Computed values

r²SCAN+rVV10 gives tetragonal (P4mm) PbTiO3(001) sandwiched between short-circuited Au(001) electrodes (17 cation planes, TiO2-terminated, fcc Au strained to the film, abrupt single-domain model, at the interface the polarization points away from) (remark: not checked against measurements; the electrode is strained by up to 5.7%) an area-normalised count of contacts from film oxygen to electrode gold of 13.3 per nm², a length of the shortest contact between oxygen in the film and gold in the electrode of 2.27 Å, an average O–Au contact length (O in the film, Au in the electrode) of 2.27 Å, an area-normalised count of contacts from film titanium to electrode gold of 26.6 per nm², a length of the shortest contact between titanium in the film and gold in the electrode of 3.21 Å and an average Ti–Au contact length (Ti in the film, Au in the electrode) of 3.21 Å.
r²SCAN+rVV10 gives a tetragonal-phase (P4mm) PbTiO3 (001) capacitor with a SrO-ended SrRuO3(001) lower electrode and an Au(001) upper electrode, shorted (17 cation planes thick, ending in TiO2, cubic perovskite SrRuO3 and fcc Au strained to fit the film, abrupt single-domain model, polarized away from the top interface, reached by spontaneous reversal from the opposite polarity, at the interface that the polarization points away from) (remark: not checked against measurements; the top electrode is strained by up to 5.7%) an area-normalised count of contacts from film oxygen to electrode gold of 13.3 per nm², a length of the shortest contact between oxygen in the film and gold in the electrode of 2.31 Å, an average O–Au contact length (O in the film, Au in the electrode) of 2.31 Å, an area-normalised count of contacts from film titanium to electrode gold of 26.6 per nm², a length of the shortest contact between titanium in the film and gold in the electrode of 3.21 Å and an average Ti–Au contact length (Ti in the film, Au in the electrode) of 3.21 Å.